DFT results

DFT-HSE06 predicts that orthorhombic MgCuRbF$_6$ [Imma, #74] has a calculated min. direct gap of 3.68 eV.

GW (G0W0@r2SCAN) gives monoclinic NdO$_2$H$_2$Cl [P2$_1$/m, #11] (remark: 4f levels left out) a calculated min. direct gap of 7.91 eV, a QP renormalization factor Z$_{VBM}$ of 0.79 and a quasi-particle pole strength at the conduction band bottom of 0.85.

DFT-HSE06 predicts that ZnAu2I4 [I-42m] has a calculated min. direct gap of 2.07 eV, a calculated band gap in the presence of spin-orbit coupling of 1.81 eV and a calculated minimum direct band gap with spin-orbit coupling of 1.81 eV.

DFT-HSE06 gives cubic Ba$_4$SiAs$_4$ [P-43n, #218] a calculated min. direct gap of 1.61 eV and a calculated band gap in the presence of spin-orbit coupling of 1.55 eV.